Simulation summary

* Co3Si (space group P6_3/mmc, hexagonal), -1.5% strain applied along the [1-100] axis: HSE06 theoretical bandgap energy 0.00 eV [lab value: unstrained Co3Si (phase not stated): band gap = 0 eV (metallic, no gap)]